Simulation summary

According to DFT (PBE), CdAg2Ge in Fm-3m, No. 225 has a ρ × λ (directional average) of 11.35 10⁻¹⁶ Ω m².
According to DFT (PBEsol), Al2AgCu in P-6m2, No. 187 has a ρ × λ (directional average) of 10.03 10⁻¹⁶ Ω m², a basal-plane ρλ of 9.515 10⁻¹⁶ Ω m², a ρλ along the c-axis of 11.24 10⁻¹⁶ Ω m², a Poisson's ratio (Hill) of 0.356, a v_L (polycrystal) of 5.005 km/s and a S-wave velocity of the polycrystalline material of 2.364 km/s.
According to DFT (PBE), LaCo2P2 in I4/mmm, No. 139 (using the LaCo2B2 cell parameters) has a ρ × λ (directional average) of 10.79 10⁻¹⁶ Ω m², a basal-plane ρλ of 10.21 10⁻¹⁶ Ω m² and a ρλ along the c-axis of 12.16 10⁻¹⁶ Ω m².
According to DFT (PBEsol), NiSe in P6_3/mmc, No. 194 (using the NiS cell parameters) has a ρ × λ (directional average) of 8.479 10⁻¹⁶ Ω m², a basal-plane ρλ of 11.97 10⁻¹⁶ Ω m² and a ρλ along the c-axis of 5.356 10⁻¹⁶ Ω m².